{"compound": "SrAlSbO", "space_group": "P63mc", "method": "r²SCAN+rVV10", "density [g/cm³]": 4.50, "energy above competing phases [meV/atom]": 152, "cohesive energy [eV/atom]": 4.71}
{"compound": "CsMn₆Ir₄As₂", "space_group": "I4/mmm", "method": "r2SCAN", "magnetic moment [μB/atom]": 0.00}
{"compound": "Cs₄K₃NaW₄S₁₆", "space_group": "P1", "system": "(011) facet, against: water", "method": "HSE06, as a correction to r²SCAN+rVV10", "ionisation energy by HSE06 [eV]": 5.69, "electron affinity by HSE06 [eV]": 3.04}
{"compound": "Sn₃Ta₇O₂₀", "space_group": "Cc", "system": "species: O2", "method": "r2SCAN", "energy to give off O2 [eV per molecule]": 6.11, "mass that the first step gives off as O2 [%]": 2.1}
{"compound": "EuHg₇P₁₆", "space_group": "P6̄m2", "method": "r²SCAN+rVV10", "shear modulus [GPa]": 14, "Young's modulus [GPa]": 36}
{"compound": "Tl₄In₂Cr₃Hf₃Se₁₆", "space_group": "P2", "method": "r2SCAN", "shear modulus [GPa]": 15, "Young's modulus [GPa]": 39}
{"compound": "Ti6Ru7Al", "space_group": "R-3", "system": "(21-30) surface", "method": "r2SCAN", "surface energy [J/m2]": 2.99}
{"compound": "FeSi (iron monosilicide)", "space_group": "C2/m", "method": "r2SCAN", "magnetic moment [μB/atom]": 0.73, "observed": "FeSi (phase not stated): saturation moment per atom = 0.1 μB (5 K, disordered alloy, per Fe atom, magnetisation measurements)"}
{"compound": "Y₅Au₂Bi", "space_group": "I4/mcm", "method": "r²SCAN+rVV10", "volume [Å³/atom]": 26.8}
{"compound": "CrSi2-type niobium digermanide", "method": "r2SCAN", "formation energy [eV/atom]": -0.33, "observed": "formation enthalpy = -20.8 kcal/mol (298 K)"}
{"compound": "Ba₂Sr₃CaSi₂O₁₀", "space_group": "Cmcm", "method": "HSE06", "volume [Å³/atom]": 14.6}
{"compound": "Mg₅RhPd₅Pb", "space_group": "Pmmm", "system": "(001) facet", "method": "r2SCAN", "remark": "on (001), next to Pd", "barrier to splitting adsorbed H2S in r2SCAN [eV]": 0.31, "barrier to splitting gaseous H2S in r2SCAN [eV]": 0.10, "energy of H2S's fragments side by side in r2SCAN [eV]": -0.16, "transition-state energy for splitting H2S in r2SCAN [eV]": 0.1}
{"compound": "CsMg₃PTe₂", "space_group": "P4₂/mmc", "method": "r2SCAN", "bulk modulus [GPa]": 33}
{"compound": "Li₄₇TcO₂₄", "space_group": "Pm", "method": "r2SCAN", "formation energy [eV/atom]": -1.80}
{"compound": "CsInBi", "space_group": "P4/nmm", "method": "r²SCAN+rVV10", "density [g/cm³]": 6.04, "energy above competing phases [meV/atom]": 23, "cohesive energy [eV/atom]": 2.42, "states at Fermi level [per eV per atom]": 0.34}
{"compound": "Nb₂MoAu₂", "space_group": "I4/mmm", "system": "(001) facet", "method": "r²SCAN+rVV10", "surface energy [J/m2]": 2.02}